{"compound": "a-InGaZnO4 cooled at a rate of 270 × 10¹² K/s", "system": "Zn atom (bonded to 5 O; to 4 O without the defect; 2.72 Å from the defect) at an O vacancy holding two H (charge +2; as one H on metal and a hydroxyl; the missing O was bonded to 2 In, 1 Ga and 1 Zn; nearest metals Ga at 1.7 Å, Zn at 2.2 Å, In at 2.3 Å, In at 2.3 Å and In at 3.7 Å)", "method": "DFT (r2SCAN)", "remark": "not checked against measurements; a learned potential made the glass; without the cell's charged background, about 0.2 eV higher per unit of positive charge; with the core hole its sign may differ", "Zn 1s binding energy shift in the initial-state approximation, relative to the Zn mean in the pristine film [eV]": -0.39, "initial-state Zn 1s core-level binding energy shift relative to the same atom in the defect-free structure [eV]": -0.15}